DFT results

Calculations on Au1 F6 Li1 Na1 [P-31c, trigonal] (lattice fixed to that of NaLiCuF6) with BLYP (remark: doubtful: the average over energy may be far from the value at the Fermi level itself, and can even change the other way) yield a D(E) averaged from about 0.4 eV below to about 0.4 eV above EF of 0.609 states/eV per atom. With DFT-PBEsol, we obtain for ordered LiTaSe0.5Te1.5 [P3m1, trigonal] a formation energy of -0.68 eV/atom.